r2SCAN and HSE06 gives SrCa3Cu2O6 [Cm] a largest shear thickness coupling k2 of 0.3 %, a largest clamped film e31f of 0.25 C/m² and a largest harvesting figure of 0.55 GPa. DFT-r2SCAN predicts that Cu2CdGeTe2S2 [C2] has a largest shear thickness coupling k2 of 0.2 %, a largest clamped film e31f of 0.12 C/m² and a largest harvesting figure of 0.1 GPa. DFT-r2SCAN gives Ca2ZnAsP [Cmc2_1] a largest shear thickness coupling k2 of 17.0 %, a largest clamped film e31f of 1.33 C/m² and a largest harvesting figure of 10.8 GPa. r2SCAN+rVV10 and r2SCAN gives sulvanite-type copper tantalum telluride a largest shear thickness coupling k2 of 0.4 %, a largest clamped film e31f of 0.10 C/m² and a largest harvesting figure of 0.1 GPa. DFT-r2SCAN predicts that HfSnO4 [I-4m2] has a largest shear thickness coupling k2 of 0.2 %, a largest clamped film e31f of 0.26 C/m² and a largest harvesting figure of 0.75 GPa. DFT-r2SCAN predicts that Zr2TiPd4Sb4 [I-42m] has a largest shear thickness coupling k2 of 0.0 %, a largest clamped film e31f of 0.02 C/m² and a largest harvesting figure of 0 GPa. r2SCAN+rVV10 and r2SCAN gives Cd4TeSeS2 [I-42m] a largest shear thickness coupling k2 of 2.7 %, a largest clamped film e31f of 0.26 C/m² and a largest harvesting figure of 0.8 GPa. r2SCAN+rVV10 and r2SCAN predicts that AsOF [P2_1] has a largest shear thickness coupling k2 of 10.9 %, a largest clamped film e31f of 0.23 C/m² and a largest harvesting figure of 0.81 GPa. r2SCAN+rVV10 and r2SCAN predicts that ε-InSe [P-6m2] has a largest shear thickness coupling k2 of 0.0 %, a largest clamped film e31f of 0.01 C/m² and a largest harvesting figure of 0 GPa. DFT-r2SCAN predicts that Cu6TaVS8 [P-4m2] has a largest shear thickness coupling k2 of 0.8 %, a largest clamped film e31f of 0.13 C/m² and a largest harvesting figure of 0.31 GPa. DFT-r2SCAN gives Ca4YO(BO3)3 (calcium yttrium oxoborate) [Cm] a largest shear thickness coupling k2 of 6.9 %, a largest clamped film e31f of 0.71 C/m² and a largest harvesting figure of 5.3 GPa. DFT-r2SCAN predicts that SrMg2WN4 [Pmn21] has a largest shear thickness coupling k2 of 9.2 %, a largest clamped film e31f of 0.90 C/m² and a largest harvesting figure of 8.8 GPa. DFT-r2SCAN predicts that BiGaTeO6 [P312] has a largest shear thickness coupling k2 of 1.6 %, a largest clamped film e31f of 0.70 C/m² and a largest harvesting figure of 2.5 GPa. DFT-r2SCAN predicts that Ag2TeS3 [Cc] has a largest shear thickness coupling k2 of 11.7 %, a largest clamped film e31f of 0.40 C/m² and a largest harvesting figure of 1.4 GPa. r2SCAN+rVV10 and r2SCAN predicts that CaLaPS [R3m] has a largest shear thickness coupling k2 of 0.2 %, a largest clamped film e31f of 0.13 C/m² and a largest harvesting figure of 0.11 GPa. r2SCAN+rVV10 and r2SCAN gives SnO (tin(II) oxide) [Pca2_1] a largest shear thickness coupling k2 of 7.9 %, a largest clamped film e31f of 0.46 C/m² and a largest harvesting figure of 1.9 GPa.